Computed values

With HSE06 (relaxed in HSE06), we obtain for interstitial hydrogen in amorphous indium gallium zinc oxide (In:Ga:Zn = 1:3:2) (remark: a learned potential made the glass; not checked against measurements; in r2SCAN it would probably ionise first at some sites; a larger cell would probably lower r2SCAN's barrier at some sites) a site-to-site spread (SD) of the lowest single-jump barrier, metal-site H to OH, q = -1 of 0.32 eV.

Calculations on the reaction [C2H3O2]* + Ti(NMe2)4 → NMe2* + [C2H3O2]Ti(NMe2)3 (Ti(NMe2)4 = tetrakis(dimethylamido)titanium) at a full inhibitor layer of acetic acid (bound by AcOH + OH* → C2H3O2* + H2O; 3.4 per nm²) on a-SiO2 with a surface OH coverage of 4.1 per nm² (slab cell with a surface area of 1.45 nm²) with optB88-vdW//r2SCAN+rVV10 (remark: not checked against measurements; from a constrained structure, not a true saddle; one patch of a glass that a learned potential made; the slab has a lower form) yield an apparent activation energy relative to the separated reactants of -0.25 eV and a reaction barrier from the adsorbed state of 0.73 eV.

With HSE06 ΔSCF, we obtain for a Hf atom (bonded to 6 O at 1.97 to 2.24 Å; 2.5 Å from the defect's centre; 0.6 Å into the amorphous HfO2 from the interface) at an O vacancy (charge +2; 1.6 Å into the amorphous In3GaZn2O8 from the interface) in a stack of amorphous HfO2 film on amorphous In3GaZn2O8 (remark: atoms' shifts narrowly missed their lab check; one small model of the interface; includes a wider rearrangement of the stack; the frozen core made Hf's shifts 21% too large in test molecules) a Hf 4f CLS vs. the same atom with the defect absent of 0.33 eV.

Calculations on gaseous C2H5I (name: iodoethane) with binary-encounter-Bethe (BEB) theory on Hartree-Fock orbitals with an ωB97M-V threshold (remark: not checked against measurements) yield a σ_ion (total, electron impact, 70 eV) of 11.1 Å², a σ_ion (total, electron impact, 100 eV) of 10.4 Å², a σ_ion (total, electron impact, 200 eV) of 7.78 Å², a σ_ion (total, electron impact, 500 eV) of 4.38 Å² and a σ_ion (total, electron impact, 1000 eV) of 2.61 Å².

With PBE0-D3(BJ), we obtain for the gas-phase reaction B(tBu)Cl2 → BHCl2 + Me2C=CH2 a transition-state imaginary wavenumber (magnitude) of 561 cm-1, a transition-state C-H bond length (bond being broken) of 1.679 Å, a transition-state B-C bond length (bond being broken) of 1.810 Å and an internuclear distance of the partially formed B-H bond in the activated complex of 1.237 Å.

With PBEsol on rescaled r2SCAN geometries, we obtain for a free-standing [100] nanowire (d = 0.59 nm) of IrAl (Pm-3m) (modeled as a periodic Al3Ir3 cell of 6 atoms) (remark: functionals differ widely on its moments; its moments gain little, and may vanish with more k-points) a g(EF), electronic density of states per atom at the Fermi level of 0.883 states/(eV atom).

With ωB97M-V//r2SCAN+rVV10, we obtain for the reaction Si-H* + SiH(NMe2)3 → Si-SiH(NMe2)2* + HNMe2 (ligand exchange on a hydrogen-ended surface) on H-terminated Si0.5Ge0.5(100)-(2×1) with one H per dimer atom (lateral cell area of 1.22 nm²) (remark: not checked against measurements; one random arrangement of the alloy) an energy barrier measured from the adsorbed state of 1.28 eV, a TS energy vs. separated reactants of 0.57 eV and a reverse barrier from the adsorbed products of 0.36 eV.

With PBEsol on r2SCAN+rVV10 geometries, we obtain for a free-standing (100) slab of antipolar orthorhombic (Pbca) HfO2 with 6 cation layers (indexed in a 10.0 × 5.2 × 5.0 Å basis, double-sided H2O adsorption, 2 per side per 26 Å² cell) (remark: not checked against measurements; sensitive to the arrangement of H) an absolute electrostatic potential energy difference between the vacuum regions on either side of the slab of 0.00 eV.

With PBEsol on rescaled r2SCAN geometries, we obtain for a free-standing (111) slab, 1.55 nm thick, of NiSi2 (Fm-3m) (atomic layers: 15, termination: Si on Ni (both surfaces), as-cut outer layer spacing: 0.78 Å) a g(EF), electronic density of states per atom at the Fermi level of 0.301 states/(eV atom).

Calculations on an O atom (bonded to 1 In and 2 Zn; to 1 In and 3 Zn without the defect; 3.53 Å from the defect) at interstitial H (charge +1; as a hydroxyl; nearest metals Zn at 2.6 Å, Ga at 2.7 Å, In at 2.7 Å, Zn at 2.7 Å and Zn at 2.8 Å) in non-crystalline InGaZnO4 formed by cooling at 270 kelvin per picosecond with DFT-r2SCAN (remark: such values missed their lab check; a learned potential made the glass) yield a C_Q(¹⁷O) of 4.26 MHz and a quadrupole asymmetry parameter η of 0.79.

Calculations on O-vacancy defect near the interface of an amorphous Al2O3 film on amorphous InGaZn4O7 (mixed Al/In coordination (2 Al, 1 In), 0.4 Å inside a-Al2O3 from interface 2) with DFT-HSE06 (remark: one site in one model; a nearby site is lower; a lower state of another sort isn't counted; includes a wider rearrangement of the stack; not converged with the cell's size; an unsure charge correction; a lower structure may be missing; this method missed its lab check) yield an effective U for charge state +1 of -1.70 eV.

Calculations on an isolated system of one neutral silver atom and one neutral tin atom (lowest-energy electronic solution found) with scalar-relativistic r2SCAN yield a highest occupied orbital eigenvalue εH at 0.35 Å of -4.60 eV, a highest occupied orbital eigenvalue εH at 0.4 Å of -3.89 eV, a highest occupied orbital eigenvalue εH at 0.45 Å of -4.30 eV, a highest occupied orbital eigenvalue εH at 0.5 Å of -5.47 eV, a highest occupied orbital eigenvalue εH at 0.6 Å of -4.33 eV and a highest occupied orbital eigenvalue εH at 0.7 Å of -3.20 eV.

Calculations on perovskite SrTiO3 with 1 substitutional Zn_Ti and 1 V_O in 8 formula units (lowest-energy config. found, stress = 0, SG P1, pseudocubic a ≤ b ≤ c, single domain, 0 K, const. strain) with DFT-PBEsol (remark: the same calculation in r2SCAN+rVV10 missed its lab check; a very soft mode makes the permittivity uncertain along one axis; functionals disagree over twofold along one direction; the cell is polar, so this may be a frozen ferroelectric's response; omits the quantum motion that keeps real SrTiO3 non-polar) yield a lowest principal value of the static dielectric constant κ of 192, a middle eigenvalue of ε_static of 256 and a highest principal value of the static permittivity tensor of 1230.

Calculations on an N dangling bond (backed by two Si) near the interface of nitrided SiO2 on Si(001) (1.9 Å into the amorphous SiO2 from interface 2, total charge -1, reaction: N-H + H in a bond of the channel → bare N + H2) with r2SCAN + transition-state theory with a kT/h prefactor (remark: one path at one site in one model; the bonds that change differ from those named; not checked against measurements) yield a log10(kf/s⁻¹) with zero-point energy correction at 125 °C of 0.0 and a log10(kf/s⁻¹) with zero-point energy correction at 400 °C of 5.5.

With ωB97M-V//PBE0-D3(BJ), we obtain for gaseous IrI4 an energy of the quartet relative to the doublet of 40.8 kJ/mol.

With ωB97M-V//ωB97X-D3(BJ), we obtain for the ionizing collision of an electron with a free RuHF3 molecule producing RuF3 + H⁺ + 2e (remark: not checked against measurements; a ground state's spin is unsure) a thermochemical onset at 0 K of 15.76 eV.